First-principles data

Cs3YAs2 (Ibam) / r2SCAN+rVV10 / magnetic moment 0.00 μB/atom
TaRhSb (Pnma) / PBEsol / magnetic moment 0.00 μB/atom
NaBH3 (C2/m) / r²SCAN / magnetic moment 0.00 μB/atom
Co2PtCu (P-3m1) / r²SCAN (remark: the magnetic order is undecided) / magnetic moment 1.07 μB/atom
KTa2Se4 (P-6m2) / PBE / magnetic moment 0.00 μB/atom
TbCuAs2 (P4/nmm) / r²SCAN (remark: 4f moments left out) / magnetic moment 0.00 μB/atom
Ti2CBi2 (R-3m) / LDA / magnetic moment 0.00 μB/atom
Tl2Ba2Pb3F12 (C2/m) / r²SCAN / magnetic moment 0.00 μB/atom
ThSiTe (I4/mmm) / r2SCAN+rVV10 / magnetic moment 0.00 μB/atom
CaNi2Zn3 (P6/mmm) / r²SCAN / magnetic moment 0.00 μB/atom
VCo2Zn (Fm-3m) / r²SCAN / magnetic moment 0.00 μB/atom
monteponite (cadmium(II) oxide) / PBE / magnetic moment 0.00 μB/atom
TbRhSb (Pnma) / r²SCAN (remark: 4f moments left out) / magnetic moment 0.00 μB/atom
PrMg12 (I4/mmm) / r²SCAN (remark: 4f moments left out) / magnetic moment 0.00 μB/atom
BiNbO3Cl2 (C2/m) / HSE06+D3 / magnetic moment 0.00 μB/atom
Ce2PON (P3m1) / r²SCAN / magnetic moment 0.00 μB/atom
CaPt3S4 (Pm-3n) / r2SCAN+rVV10 / magnetic moment 0.00 μB/atom
Ir4Hg2B3 (Amm2) / r2SCAN+rVV10 / magnetic moment 0.00 μB/atom
B2 VRu / r2SCAN+rVV10 / magnetic moment 0.40 μB/atom
Hg4SF6 (P42/nmc) / r²SCAN / magnetic moment 0.00 μB/atom
Na2PtH6 (Fm-3m) / r²SCAN / magnetic moment 0.00 μB/atom
LaB2N3 (P63/mcm) / r2SCAN+rVV10 / magnetic moment 0.00 μB/atom
CaPt3 (Pm-3m) / r²SCAN / magnetic moment 0.00 μB/atom
Sr2PN3 (Cmcm) / r²SCAN / magnetic moment 0.00 μB/atom